DFT results

Formula; Space group; Theory; Shear modulus [GPa]; Young's modulus [GPa]; Poisson ratio; Density [g/cm³]; Hydrostatic bulk modulus [GPa]; Universal anisotropy index
orthorhombic YSc2Ni; Pnma, #62; r²SCAN; 25.8; 68.3; 0.32; 4.37; 63.3; 0.16
trigonal RbScSnBr6; P312, #149; r2SCAN+rVV10; 3.7; 10.1; 0.38; 3.68; 11.3; 6.8
rhombohedral Cs2Ti(IO3)6; R-3, #148; r²SCAN; 20.5; 48.7; 0.19; 4.88; 25.6; 0.52
Zr4PtCu; I422; r²SCAN; 25.7; 72.4; 0.41; 8.79; 131; 1.3